Calculated properties

PBE run on AlIn₃O₆ (space group #148), ordering with R3 symmetry, 12% of pairs unlike (remark: doubtful: it includes the strain energy of another functional's geometry) finished: relative energy vs. the R3 ordering with 50% heteroatomic pairs = 26.02 meV atom⁻¹
PBEsol run on Ga3ScO6 (space group R3), R3 order with 39% unlike pairs finished: relative energy vs. the R3 ordering with 50% heteroatomic pairs = 1.068 meV atom⁻¹
LDA run on SnSb₂O₆ (space group #146), ordering with R3 symmetry, 45% of pairs unlike (remark: doubtful: it includes the strain energy of another functional's geometry) finished: relative energy vs. the R3 ordering with 50% heteroatomic pairs = -4.540 meV atom⁻¹
PBEsol run on LaY₃O₆ (space group #155), ordering with R3 symmetry, 38% of pairs unlike finished: relative energy vs. the R3 ordering with 50% heteroatomic pairs = 3.780 meV atom⁻¹